The band of the antisymmetric deformation of CH3 bonded to Si (6 modes per cell) at the reacting site before the step O-SiMe3* + SiCl4 → O-SiCl3* + SiMe3Cl (earlier: SiMe3(NMe2) binds at O-H and loses NMe2 as HNMe2) on (101)-oriented alpha-cristobalite SiO2 with 4.9 Q3 Si-OH surface sites per nm² (1.6 nm² per periodic cell) was studied in rev-vdW-DF2 (remark: not checked against measurements), where its IIR per cell (E ⊥ surface) equals 9.1 km/mol.